In8Bi4SeS3 in #21 was studied in DFT-HSE06, where its E_f equals -0.2 eV/atom. Ca3Ir2Zn3 in #63 was studied in DFT-r2SCAN, where its E_f equals -0.4 eV/atom. Within DFT-PBEsol, PtCu2Al in I-4m2 is found to have an E_f of -0.5 eV/atom. Within DFT (LDA), Ba2MgO3 in #15 (remark: doubtful: it includes the strain energy of another functional's geometry) is found to have an E_f of -3.0 eV/atom. Within DFT-r2SCAN, La4PtPd3 in #25 is found to have an E_f of -1.0 eV/atom. Within SevenNet-0 (machine-learned potential), MgZnCd2O4 in #47 is found to have an E_f of -1.4 eV/atom. Within mBEEF, AlGa5PAs2Sb3 in Cm (remark: doubtful: it includes the strain energy of another functional's geometry) is found to have an E_f of -0.3 eV/atom. Within AM05, SrPb2C3O9 in #5 (remark: doubtful: it includes the strain energy of another functional's geometry) is found to have an E_f of -1.7 eV/atom. Within DFT-PBEsol, SrCa3Zr4N8 in #12 is found to have an E_f of -1.4 eV/atom. Within DFT-r2SCAN, Ca3Pd2Au in Cmmm is found to have an E_f of -0.7 eV/atom. Within SevenNet-0 (machine-learned potential), a 2D form of Mn2Ga2Se5 in #164 (1L) (remark: not the ground state; doubtful: it includes the strain energy of another functional's geometry) is found to have an E_f of -0.5 eV/atom. Ru3PtCu2Al2 in #69 was studied in WC (remark: doubtful: it includes the strain energy of another functional's geometry), where its E_f equals -0.2 eV/atom.